Simulation summary

According to ωB97X-D3(BJ), gaseous Sn(OH)2 (name: dihydroxotin) has a zero-point energy of 0.716 eV, a lowest vibrational frequency in the harmonic approximation of 198 1/cm and a maximum harmonic wavenumber ν̃_max of 3902 1/cm.